Simulation summary

With r2SCAN, we obtain for PbHgSe (space group P3m1, No. 156) an electron effective mass of 0.21 electron masses.
Calculations on CO2-III (-2.4% axial strain in the [100] direction) with HSE06+D3 yield an electron effective mass of 0.71 electron masses.
Calculations on SnTeS4 (space group P-1) (+1% biaxial strain in the (100) plane) with r2SCAN+D3(BJ) yield an electron effective mass of 0.54 electron masses.
Calculations on In4SiO8 (space group C2/m) (at 4 GPa) with mBJ yield an electron effective mass of 0.33 electron masses.
With revTPSS, we obtain for TaPb2ScO6 (space group P4/mmm, No. 123) (external pressure of 16 GPa) (remark: doubtful) an electron effective mass of 0.42 electron masses.
Calculations on ZrMgLiNaSe4 (space group P2/m, No. 10) (under uniaxial strain of -1.5% in the [100] direction, other dimensions fixed) with r2SCAN yield an electron effective mass of 0.48 electron masses.
With HLE17, we obtain for HgBe3Se4 (space group P-43m, No. 215) an electron effective mass of 0.19 electron masses.
With LDA, we obtain for 3R-AlCuO2 (+1% axial strain in the [0001] direction) an electron effective mass of 0.71 electron masses.
With vdW-DF-cx, we obtain for SnTl2F2Cl4 (space group C2/m, No. 12) (-1% (001) biaxial strain) an electron effective mass of 0.82 electron masses.
With PBEsol+D3(BJ), we obtain for BaHSeI (space group P63mc, No. 186) (in the BaHSI lattice) an electron effective mass of 0.72 electron masses.
With r2SCAN+rVV10, we obtain for ordered WSe0.25Te1.75 (space group Pm, No. 6) an electron effective mass of 0.62 electron masses.
Calculations on BiSr2CsO5 (space group Immm, No. 71) (in the RbSr2BiO5 lattice) with LAK yield an electron effective mass of 0.57 electron masses.
With MS1, we obtain for YBrClI (space group P-1, No. 2) an electron effective mass of 1.30 electron masses.
Calculations on SnCa4Te5 (space group I4/mmm, No. 139) (external pressure of 4.5 GPa) with PBEsol yield an electron effective mass of 0.32 electron masses.
With PBEsol, we obtain for Li2C2N2SeS (space group P1, No. 1) (P1 site ordering, fraction of unlike pairs = 67%) (remark: doubtful) an electron effective mass of 1.43 electron masses.
With mTASK, we obtain for CsScTe2 (space group P63/mmc) an electron effective mass of 0.68 electron masses.